Computed values

r2SCAN+rVV10 gives TlPb2InCl8 (P2/m) a principal component of the electric field gradient at the thallium site of 8.42 ×10²¹ V/m², an asymmetry parameter η of the Tl EFG tensor of 0.13, a principal component of the electric field gradient at the lead site of -10.8 ×10²¹ V/m², an asymmetry parameter η of the Pb EFG tensor of 0.85, a principal component of the electric field gradient at the indium site of 2.32 ×10²¹ V/m² and an asymmetry parameter η of the In EFG tensor of 0.08.
r2SCAN+rVV10 predicts that K₂Cu₂TiTe₄ (C222, no. 21) has a calculated lowest direct bandgap including spin-orbit interaction of 1.09 eV.
r2SCAN meta-GGA gives Sc₂Zn₆Sn₃ (P6̄2m, no. 189) a n(Sc 3d) per atom summed over filled states of 2.0, an occupied Sc 3d band centre relative to EF of -1.82 eV, a n(Zn 3d) per atom summed over filled states of 10, an occupied Zn 3d band centre relative to EF of -8.09 eV, a n(Sn 5s) per atom summed over filled states of 1.6 and an occupied Sn 5s band centre relative to EF of -8.19 eV.
r2SCAN shifted to the HSE06 gap predicts that Na₅Gd₄Si₄O₁₆F (I4̄, no. 82) has a refractive index for 589 nm light polarised normal to the c axis of 1.73 and an index of refraction along c at a wavelength of 589 nm of 1.72.
r2SCAN meta-GGA gives Ba₄Au₉In₁₃ (P6̄m2, no. 187) a heat of formation of -0.58 eV atom⁻¹.
r2SCAN meta-GGA gives AgPt₂Se₃ (P3̄m1, no. 164) a heat of formation of -0.38 eV atom⁻¹.
r2SCAN meta-GGA gives ScTaC (Pmmn) a reflectivity for light of wavelength 450 nm of 38 %, a reflectivity for light of wavelength 550 nm of 43 %, a reflectivity for light of wavelength 633 nm of 52 % and a reflectivity for light of wavelength 650 nm of 52 %.
r2SCAN+rVV10 shifted to the HSE06 gap gives Cs2RbAs (P63/mmc) a calculated absorption onset relative to the band gap of 0.38 eV, an absorption threshold for vertical transitions at α = 10 μm⁻¹ of 1.44 eV, a coefficient of direct absorption for 589 nm light of 30 per μm and an ideal solar cell efficiency η (thickness L = 0.5 μm, direct absorption) of 10.7 %.